Task: estimate the HISS result for CaCo2As2 (P4/nmm).
Answer: magnetic moment 0.22 Bohr magnetons per atom

Task: estimate the r²SCAN+rVV10 result for FeBi2F8(100) (C2/m) (9.3 Å film).
Answer: magnetic moment 0.36 Bohr magnetons per atom

Task: estimate the r²SCAN+rVV10 result for Mn2FePdCo2 (P4mm).
Answer: magnetic moment 2.33 Bohr magnetons per atom

Q: What does MVS give for the (10-10) surface of UPt3 (P63/mmc) (9.8 Å film)?
A: The magnetic moment is 0.56 Bohr magnetons per atom.

Task: estimate the HSE06 result for Sc5IrIn4 (P4/mmm).
Answer: magnetic moment 0.05 Bohr magnetons per atom

Task: estimate the HSE06 result for CaMnRuGe2(100) (I-4m2) (8.0 Å film).
Answer: magnetic moment 0.70 Bohr magnetons per atom

Task: estimate the GGA-PBEsol result for La2PuB6C3 (R-3m) (remark: not the ground state).
Answer: magnetic moment 0.40 Bohr magnetons per atom

Task: estimate the r²SCAN result for Rh2Co3(10-11) (R-3m) (8.9 Å film).
Answer: magnetic moment 1.57 Bohr magnetons per atom

Q: What does GGA-PBEsol give for CeSI(001) (Pbca) (3.7 Å film)?
A: The magnetic moment is 0.33 Bohr magnetons per atom.

Task: estimate the r²SCAN result for Ti2Cr2CN3(11-20) (R-3m) (7.4 Å film).
Answer: magnetic moment 0.49 Bohr magnetons per atom

Q: What does HISS give for KNa2CrO4(100) (I-42m) (14.4 Å film)?
A: The magnetic moment is 0.12 Bohr magnetons per atom.

Task: estimate the GGA-PBEsol result for MgCoO3(0001) (R-3) (4.5 Å film).
Answer: magnetic moment 0.20 Bohr magnetons per atom

Task: estimate the r²SCAN result for V6WO12(11-20) (R-3) (8.9 Å film).
Answer: magnetic moment 0.63 Bohr magnetons per atom

Q: What does HSE06 give for Fe4Ni5 (I4/mmm)?
A: The magnetic moment is 1.82 Bohr magnetons per atom.

Task: estimate the GGA-PBEsol result for a slab model of the (110) surface of W2IrRh (about 8 Å thick, with Co for the outermost Rh).
Answer: magnetic moment 0.05 Bohr magnetons per atom

Task: estimate the LDA result for MnFe6Ge6 (P6/mmm).
Answer: magnetic moment 0.89 Bohr magnetons per atom

Q: What does GGA-PBEsol give for the (001) surface of Fe5Ni6Ge (Immm) (15.7 Å film)?
A: The magnetic moment is 1.33 Bohr magnetons per atom.

Task: estimate the r²SCAN result for a slab model of the (110) surface of TiMnRhGe (about 13 Å thick, with Pb for the outermost Ge) (remark: doubtful: the cells may be in different spin or electronic states, so their differences needn't come from the stated change).
Answer: magnetic moment 0.32 Bohr magnetons per atom

Task: estimate the r²SCAN result for Pt4NiCu5(110) (C2/m) (10.9 Å film).
Answer: magnetic moment 0.13 Bohr magnetons per atom

Q: What does HSE06 give for the (100) surface of MnAu2Ag (I-4m2) (6.0 Å film)?
A: The magnetic moment is 1.19 Bohr magnetons per atom.

Q: What does rVV10 give for a 2D form of VSnPt2Se8 (C2/m) (1 layer)?
A: The magnetic moment is 0.08 Bohr magnetons per atom.

Q: What does BLYP+U give for PrMn2Ge2 (I4/mmm)?
A: The magnetic moment is 1.21 Bohr magnetons per atom.
In the lab, it shows a saturation moment per atom of 1.18 μB (single crystal, 0 K, magnetization).

Task: estimate the r²SCAN result for MnCu2Zn6(010) (C2/m) (5.7 Å film) (remark: not the ground state).
Answer: magnetic moment 0.45 Bohr magnetons per atom

Task: estimate the GGA-PBEsol result for a slab model of the (110) surface of CrZn4 (about 13 Å thick ({210} on the underlying cubic axes), with Cd for the outermost Zn).
Answer: magnetic moment 0.67 Bohr magnetons per atom